First-principles data

r2SCAN+rVV10 gives a cubic Cu(111)/rhombohedral Ba$_{3}$As$_{2}$O$_{8}$(0001) junction a shortest distance across of 2.07 Å and an interface dipole of 1.97 eV.
r2SCAN+rVV10 gives a rhombohedral Ti$_{8}$C$_{5}$(0001)/cubic Li$_{2}$S(111) junction a shortest distance across of 2.57 Å and an interface dipole of 3.57 eV.
r2SCAN+rVV10 predicts that Fm-3m Al(111) on R-3 BaSnF6(11-20) has a shortest distance across of 2.15 Å and an interface dipole of 0.363 eV.
r2SCAN+rVV10 predicts that a hexagonal MoP(10-11)/hexagonal BN(0001) junction has a shortest distance across of 2.61 Å and an interface dipole of 0.696 eV.
r2SCAN+rVV10 gives a cubic Al(110)/cubic SiGe(110) junction, lattice match 2 a shortest distance across of 2.49 Å and an interface dipole of -0.862 eV.
r2SCAN+rVV10 gives a tetragonal IrO$_{2}$(100)/cubic La$_{2}$O$_{3}$(110) junction a shortest distance across of 1.91 Å and an interface dipole of 3.39 eV.
r2SCAN+rVV10 predicts that a cubic Co$_{2}$FeAl(100)/orthorhombic CaCl$_{2}$(010) junction has a shortest distance across of 2.33 Å and an interface dipole of -0.432 eV.
r2SCAN+rVV10 predicts that Im-3m Mo(110) on P42/mnm MgF2(100), fit 2 has a shortest distance across of 2.23 Å and an interface dipole of 0.00227 eV.
r2SCAN+rVV10 gives Fm-3m Al(111) on P63/mmc BN(0001) a shortest distance across of 3.68 Å and an interface dipole of 0.465 eV.
r2SCAN+rVV10 gives a cubic Nb(110)/cubic ZnS(110) junction a shortest distance across of 2.48 Å and an interface dipole of 0.502 eV.
r2SCAN+rVV10 predicts that an orthorhombic Sr$_{2}$Si(100)/SiO$_{2}$(001) (I-42d) junction has a shortest distance across of 2.25 Å.
r2SCAN+rVV10 gives a cubic Pt(111)/hexagonal BN(0001) junction a shortest distance across of 3.18 Å and an interface dipole of 0.973 eV.
r2SCAN+rVV10 gives Fm-3m Al(111) on P63/mmc Li3P(10-10), fit 3 a shortest distance across of 2.53 Å and an interface dipole of 2.21 eV.
r2SCAN+rVV10 gives Fm-3m Pt(111) on P-6m2 ZrTe(10-11) a shortest distance across of 2.55 Å and a contact potential of 2.65 eV.
r2SCAN+rVV10 predicts that a hexagonal Ti$_{3}$Al(10-10)/cubic AlSb(110) junction has a shortest distance across of 2.54 Å and an interface dipole of -0.0683 eV.
r2SCAN+rVV10 gives a trigonal Ta$_{2}$C(10-10)/cubic CaO(100) junction a shortest distance across of 2.14 Å and an interface dipole of 3.22 eV.
r2SCAN+rVV10 predicts that R-3m PdCoO2(0001) on Fm-3m CdO(100) has a shortest distance across of 2.15 Å and an interface dipole of 0.880 eV.
r2SCAN+rVV10 gives an orthorhombic AuSn$_{4}$(010)/tetragonal CdZnTe$_{2}$(100) [zincblende (110)] junction a shortest distance across of 2.86 Å and an interface dipole of -0.331 eV.
r2SCAN+rVV10 predicts that a rhombohedral LaCuO$_{3}$(10-14)/cubic SrTiO$_{3}$(110) junction has a shortest distance across of 1.92 Å and an interface dipole of 0.0685 eV.
r2SCAN+rVV10 gives a rhombohedral Ti$_{5}$Al$_{2}$C$_{3}$(0001)/4H SiC(0001)A junction a shortest distance across of 2.21 Å.
r2SCAN+rVV10 predicts that a cubic ScNi$_{2}$(100)/hexagonal CdBr$_{2}$(0001) [4H polytype] junction has a shortest distance across of 2.45 Å and an interface dipole of 0.298 eV.
r2SCAN+rVV10 predicts that a cubic Pt(100)/cubic BaSnO$_{3}$(100) junction has a shortest distance across of 2.10 Å and an interface dipole of 0.930 eV.
r2SCAN+rVV10 predicts that a hexagonal Ti$_{2}$AlN(0001)/cubic SiGe(110) junction has a shortest distance across of 2.49 Å and an interface dipole of 0.0935 eV.
r2SCAN+rVV10 gives a tetragonal TaO$_{2}$(100)/rhombohedral Al$_{2}$O$_{3}$(0001) junction a shortest distance across of 1.83 Å and an interface dipole of 0.100 eV.